Calculated properties

Formula & Symmetry & Case & Functional & Remark & Highest zone-center phonon [cm⁻¹] \\
\hline
chalcopyrite silver aluminum sulfide & - & ε_[001] = +2%, uniaxial & DFT (r2SCAN) & without LO-TO splitting & 439 \\
TaW$_5$ & Cmmm, #65 & ε_[001] = -1.2%, uniaxial & hybrid DFT (HSE06) & without LO-TO splitting & 231 \\
zinc-blende beryllium sulfide & - & uniaxially strained by +2% along [001], zero transverse strain & PET-OMat-S (machine-learned potential) & without LO-TO splitting & 541 \\
CdHgSeTe & Pm & +1.6% uniaxial strain along [001], other dimensions held & DFT (r2SCAN) & without LO-TO splitting & 165 \\
PtNi2Si4 & R-3m & at 3 GPa & MACE-MPA-0 (machine-learned potential) & without LO-TO splitting & 366 \\
MgZnCd$_5$Te$_7$ & Cm, #8 & - & DFT-PBEsol & without LO-TO splitting & 253 \\
BaSrO$_4$ & Cmmm, #65 & +0.5% (100) biaxial strain & DFT-PBEsol & without LO-TO splitting & 927 \\
PdAl & P213 & - & DFT-PBEsol & without LO-TO splitting & 344 \\
In$_2$Al$_4$P$_3$Sb$_3$ & P3m1, #156 & - & DFT-PBEsol & without LO-TO splitting & 437 \\
LaSrPdAg & Amm2 & - & DFT-PBEsol & without LO-TO splitting & 154 \\
K$_2$TeBr$_3$Cl$_3$ & Cm, #8 & - & DFT (r2SCAN) & without LO-TO splitting & 259 \\
Nb3Rh & Pm-3n & - & DFT-PBEsol & without LO-TO splitting & 281 \\